intermediate formed when Ti(CH₃)Cl₃ undergoes gas-phase ligand exchange with AlH₃ to yield TiH(CH₃)Cl₂ and AlH₂Cl, singlet, with both the old and the new bonds by ωB97X-D3(BJ) => entropy at 298 K and 1 bar relative to the separated reactants -147.8 J/(mol K), Ti-Al distance (additional bond between the two reactants) 2.98 Å, Ti-Al Mayer bond order (additional bond between the two reactants) 0.24, total Hirshfeld charge on the first reactant's atoms 0.03 e
Ge(110), with one H on each top Ge atom by HSE06//r2SCAN+rVV10 (remark: a thin slab's edges, which may be those of its other face) => valence band maximum relative to the vacuum level -4.58 eV, conduction band minimum relative to the vacuum level -3.20 eV
tungsten mononitride (WN) (Pm3̄m), Ti_W defect, rich limits set by the pure elements or spontaneous vacancies, ignoring other compounds by RPBE on r2SCAN geometries (remark: not checked against measurements) => solution energy (W-rich, Ti from bulk Ti) -1.35 eV, solution energy (N-rich, Ti from bulk Ti) -1.82 eV
osmium monosilicide (OsSi) (Pm3̄m), Osᵢ defect by PBEsol + defect scattering theory (remark: not checked against measurements; a host atom left its site as it relaxed; spin-orbit coupling would change it) => residual resistivity in the dilute limit 38.8 μΩ cm per at.%
gas-phase dissociation P(OEt) → P + OEt by CCSD(T)//ωB97X-D3(BJ) (remark: not checked against measurements; a structure keeps a stray imaginary mode) => bond dissociation energy at 0 K 3.21 eV
vapor-phase conversion of MoBr₄ and Si₂H₆ into MoHBr₃ and SiH₃SiH₂Br by exchange of ligands by PW6B95-D3(BJ)//ωB97X-D3(BJ) (remark: not checked against measurements) => activation enthalpy at 298 K (from separated reactants, triplet path) 79.8 kJ/mol
HfCp(NMe2)3 adsorbed on amorphous Si3N4 with 4.3 NH2 and 4.3 NH per nm², coverage 0.86 per nm², intact by r2SCAN+rVV10 (remark: not checked against measurements; one small patch, and a learned potential made the glass; the surface is metastable, as it has a lower form) => adsorption energy (negative if bound) -1.02 eV
dissociation of adsorbed SiHBr₂ into SiHBr* and Br* on Si-terminated NbSi₂(101̄2) by harmonic transition-state theory on RPBE//rev-vdW-DF2 (remark: no saddle, as the path falls straight to the products) => log10 of the forward rate constant in s⁻¹ (200 °C) 11.4, log10 of the forward rate constant in s⁻¹ (300 °C) 11.6, log10 of the forward rate constant in s⁻¹ (400 °C) 11.7, log10 of the backward rate constant in s⁻¹ (300 °C, per site at unit coverages) 5.6